Simulation summary

monoclinic CuRbTe3 (C2/c) by DFT-PBEsol -> minimum optical phonon frequency ω_min at the Γ point (imaginary modes negative) 19.75 cm^-1
LiNbO3-type TiMgO3 (R3c) by DFT-PBEsol -> minimum optical phonon frequency ω_min at the Γ point (imaginary modes negative) 239.8 cm^-1
monoclinic AlAg2Co3 (C2/m) by EAM (force field) -> minimum optical phonon frequency ω_min at the Γ point (imaginary modes negative) 90.66 cm^-1
orthorhombic Al3In2P3As2 (Imm2) by DFT-PBEsol -> minimum optical phonon frequency ω_min at the Γ point (imaginary modes negative) 48.55 cm^-1
hexagonal IrScY (P-62m) by MACE-MPA-0 (machine-learned potential) -> minimum optical phonon frequency ω_min at the Γ point (imaginary modes negative) 54.30 cm^-1
La5RuSn2 (Pbam) by DFT-PBEsol -> minimum optical phonon frequency ω_min at the Γ point (imaginary modes negative) 30.03 cm^-1
cubic InCoIrSc (F-43m) by DFT-PBEsol -> minimum optical phonon frequency ω_min at the Γ point (imaginary modes negative) 161.2 cm^-1
CdHg4Se2Te3 (I-4m2) by Stillinger-Weber (force field) -> minimum optical phonon frequency ω_min at the Γ point (imaginary modes negative) 31.92 cm^-1
Ca2Nb2O7 (C2/m) by DFT-PBEsol -> minimum optical phonon frequency ω_min at the Γ point (imaginary modes negative) 78.65 cm^-1
tetragonal Co2RhHf3 (P4/mmm) by DFT-PBEsol -> minimum optical phonon frequency ω_min at the Γ point (imaginary modes negative) 56.64 cm^-1
tetragonal Al3NiCoRh (P4mm) by MACE-MPA-0 (machine-learned potential) -> minimum optical phonon frequency ω_min at the Γ point (imaginary modes negative) 117.3 cm^-1
trigonal BiHgRbBr6 (P312) by DFT-PBEsol -> minimum optical phonon frequency ω_min at the Γ point (imaginary modes negative) 18.49 cm^-1
triclinic Ni7Pt4Fe (P-1) by DFT-PBEsol -> minimum optical phonon frequency ω_min at the Γ point (imaginary modes negative) 92.39 cm^-1
orthorhombic TaLa2N3O (Immm) by DFT-PBEsol -> minimum optical phonon frequency ω_min at the Γ point (imaginary modes negative) -388.9 cm^-1
SrPd2Ga (P63/mmc) by SevenNet-l3i5 (machine-learned potential) -> minimum optical phonon frequency ω_min at the Γ point (imaginary modes negative) 36.68 cm^-1
Ti2NbRu3 (P4/mmm) by DFT-PBEsol -> minimum optical phonon frequency ω_min at the Γ point (imaginary modes negative) 105.8 cm^-1
RbScO2 (I-42d) by DFT-PBEsol -> minimum optical phonon frequency ω_min at the Γ point (imaginary modes negative) 70.75 cm^-1
monoclinic Ge5Si (C2/m) by PET-OMAD-S (machine-learned potential) -> minimum optical phonon frequency ω_min at the Γ point (imaginary modes negative) 60.46 cm^-1
TaIr5 (Cmmm) by MACE-MPA-0 (machine-learned potential) -> minimum optical phonon frequency ω_min at the Γ point (imaginary modes negative) 99.03 cm^-1
monoclinic NiPdY4 (C2/c) by DFT-PBEsol -> minimum optical phonon frequency ω_min at the Γ point (imaginary modes negative) 31.86 cm^-1
Fe3Pt (P63/mmc) by DFT-PBEsol -> minimum optical phonon frequency ω_min at the Γ point (imaginary modes negative) 45.11 cm^-1
tetragonal CoIrTiGe (I-4m2) by SevenNet-l3i5 (machine-learned potential) -> minimum optical phonon frequency ω_min at the Γ point (imaginary modes negative) 56.01 cm^-1
BaMg2Ag4Zn (R-3m) by PET-OMAD-S (machine-learned potential) -> minimum optical phonon frequency ω_min at the Γ point (imaginary modes negative) 41.13 cm^-1
tetragonal YBa2O3F (P4/nmm) by DFT-PBEsol -> minimum optical phonon frequency ω_min at the Γ point (imaginary modes negative) -40.28 cm^-1
cubic In2Ir (Fm-3m) by DFT-PBEsol -> minimum optical phonon frequency ω_min at the Γ point (imaginary modes negative) 146.2 cm^-1
tetragonal ZnCr4V5 (P4/mmm) by DFT-PBEsol -> minimum optical phonon frequency ω_min at the Γ point (imaginary modes negative) 15.88 cm^-1
Li2RaGeSe4 (I-42m) by DFT-PBEsol -> minimum optical phonon frequency ω_min at the Γ point (imaginary modes negative) 52.34 cm^-1
Co3Ga2Al (P4/mmm) by PET-OMat-S (machine-learned potential) -> minimum optical phonon frequency ω_min at the Γ point (imaginary modes negative) 127.4 cm^-1
cubic RuTi3 (Fm-3m) by BEEF-vdW -> minimum optical phonon frequency ω_min at the Γ point (imaginary modes negative) 162.9 cm^-1
tetragonal Cu5Au4Ni (P4/mmm) by DFT-PBEsol -> minimum optical phonon frequency ω_min at the Γ point (imaginary modes negative) 42.51 cm^-1
cubic Ir2Ba (P4332) by SevenNet-l3i5 (machine-learned potential) -> minimum optical phonon frequency ω_min at the Γ point (imaginary modes negative) 49.21 cm^-1
monoclinic PtSnS2Se2 (Cm) by PET-MAD-S 1.6+D3(BJ) (machine-learned potential) -> minimum optical phonon frequency ω_min at the Γ point (imaginary modes negative) 84.82 cm^-1